Crystal & Symmetry & System & Theory & Frequency of the lowest Γ-point optical mode (negative values denote imaginary frequencies) [cm-1] \\
\hline
Co$_{2}$NiGe$_{2}$ & R3m & -0.8% uniaxial strain along [11-20] & DFT-PBEsol & 132.1 \\